Simulation summary

tetragonal lead titanate in P4mm, Bi atom occupying a Ti lattice site, 12.5% Bi substitution / DFT (LDA) / net spin moment of the cell 1 μB / largest spin moment on one atom 0.223 μB
GeBi2Sb2Te7 in P3m1, neutral Bi vacancy (site 1 of 2), 48-atom cell / DFT (LDA) (remark: doubtful) / net spin moment of the cell 0.211 μB / largest spin moment on one atom 0.019 μB
hafnium titanate in I-4m2, neutral missing Hf atom, supercell of 30 atoms / DFT-PBEsol / net spin moment of the cell 4 μB / largest spin moment on one atom 0.864 μB
ZrSi4GeN8 in I-4, neutral missing N atom (next to 2 Si), supercell of 28 atoms / DFT-r2SCAN / net spin moment of the cell 0.999 μB / largest spin moment on one atom 0.157 μB
beta-Zr2N2S, neutral Zr interstitial, supercell of 40 atoms / DFT (LDA) (remark: doubtful) / net spin moment of the cell 0.000 μB
Hg2CdSe3 in P3m1, Ag atom occupying a Hg lattice site (site 1 of 2), 1 out of 8 / DFT-PBEsol (remark: doubtful) / net spin moment of the cell 0.205 μB / largest spin moment on one atom 0.019 μB
AlBN2 in Cm, Mg atom occupying an Al lattice site (site 2 of 3), 1 out of 9 / PBE+D3(BJ) (remark: doubtful) / net spin moment of the cell 0.499 μB / largest spin moment on one atom 0.115 μB
SnMg2GeO6 in R3, neutral missing Mg atom (site 1 of 2), supercell of 40 atoms / DFT-r2SCAN / net spin moment of the cell 2 μB / largest spin moment on one atom 0.319 μB
Al3NPAs in Imm2, neutral N vacancy, 30-atom cell / DFT-r2SCAN / net spin moment of the cell 0.996 μB / largest spin moment on one atom 0.039 μB
AlInO3 in P6_3/mmc, neutral missing Al atom, supercell of 30 atoms / DFT-PBEsol / net spin moment of the cell 3 μB / largest spin moment on one atom 0.454 μB
AlB5N6 in Cm, Se atom occupying a N lattice site (site 2 of 6), 1 out of 18 / rVV10 / net spin moment of the cell 1 μB / largest spin moment on one atom 0.151 μB
Ge3Si3N8 in Pm, neutral missing N atom (site 4 of 8), supercell of 28 atoms / DFT (LDA) (remark: doubtful) / net spin moment of the cell 0.000 μB / largest spin moment on one atom 0.000 μB